formula & space group & case & theory & remark & result \\
\hline
Mn2 Ni1 O6 & P-31m & (10-10) surface, top layer MnO2, then NiO2 & r2SCAN meta-GGA & - & isotropic part of the surface stress tensor (positive for tension) -1.7 N/m \\
In1 O1 & I4/mmm & O-site N (NO) & r²SCAN with HSE06 band edges & further charges may be stable & trap level E_t − E_v (0/−) 0.47 eV; trap depth E_c − E_t (0/−) 1.16 eV \\
Sc5RuGa4 & P4/mmm & (100) surface, ending in RuGa4 over 5 Sc & r2SCAN meta-GGA & - & work function φ 4.2 eV \\
CuAu-I ordered InGaAs2 & P-4m2 & Sn on In's site next to interstitial H, an ordered alloy & r2SCAN meta-GGA & - & binding energy (positive means attraction) for Sn(In)^{•} + H(i)^{•} ⇌ (Sn(In)–H(i))^{••} -0.27 eV \\
alpha-MnMoO4 & - & (010) surface, top layer 2 O (out of 6 O), then Mn, half a layer of Mo, 4 O (out of 6 O) and Mn2Mo2O4 & r²SCAN+U & - & surface energy per unit area 0.4 J m-2 \\
Bi4Ta2O11 & P-1 & interstitial O & r²SCAN with HSE06 band edges & further charges may be stable & N_unpaired (q = +2) 0.00; N_unpaired (q = -1) 1; N_unpaired (q = -2) 0.00 \\
AlN & P63mc & Mo migration by the interstitial mechanism, wurtzite, charge +2, unpaired electrons: 2 & HSE06 hybrid DFT & - & 2D migration barrier in the (0 0 1) plane 2.30 eV \\
B2 YbZn & Pm-3m & (111) surface, ending in half a plane of Zn over Yb & r2SCAN meta-GGA & - & work function φ 3.0 eV \\
Bi6WO12 & R-3 & Pb on Bi's site, in the growth that favours it most & r²SCAN+rVV10 with HSE06 band edges & - & formation energy at the VBM for charge state +1 -0.30 eV; formation energy at the VBM for charge state 0 0.98 eV; formation energy at the VBM for charge state -1 1.73 eV \\
Ag2 Al2 S3 Se1 & C2 & (001) surface, top layer S, then Al, from the bulk band edges & r2SCAN meta-GGA & - & EA 4.1 eV \\
Co1 Cr4 O8 Zn1 & F-43m & (100) surface, top layer half a layer of Zn, then 2 O & r²SCAN+U & - & average surface formation energy 1.77 J m-2; occupied surface-state level above the bulk VBM 0.62 eV; depth of empty surface states below the conduction band minimum 0.44 eV; average isotropic surface stress (positive = tensile) -0.7 N/m \\
CdZnGe2P4 & I-4 & Ge vacancy, site 2d at 0 0.5 0.75, in the growth that favours it most & r²SCAN with HSE06 band edges & - & formation energy at the VBM for charge state +2 1.18 eV; formation energy at the VBM for charge state +1 1.48 eV; formation energy at the VBM for charge state 0 1.72 eV; formation energy at the VBM for charge state -1 3.36 eV; formation energy at the VBM for charge state -2 4.95 eV; formation energy at the VBM for charge state -4 8.56 eV \\
BiCr3(BO3)4 & R32 & (11-23) surface, ending in O (out of BO) over half a plane of O and Cr, from the bulk band edges & HSE06 hybrid DFT & - & E_vac − E_VBM 6.5 eV \\
Al1 Ir1 Mg1 Ti1 & F-43m & (111) surface, top layer half a layer of Mg, then Al, from the bulk band edges & HSE06 hybrid DFT & - & E_vac − E_VBM 3.6 eV \\
Al2 Ge1 N4 Zn1 & I-42m & Zn-site Li (LiZn), chemical potentials set by the host's decomposition products & r²SCAN with HSE06 band edges & further charges may be stable & formation energy at the VBM for charge state 0 2.29 eV; formation energy at the VBM for charge state -1 3.24 eV \\
Ba1 Co2 O8 P2 & R-3 & (0001) surface, top layer half a layer of Ba, then O, from the bulk band edges & HSE06 hybrid DFT & - & E_vac − E_VBM 4.8 eV \\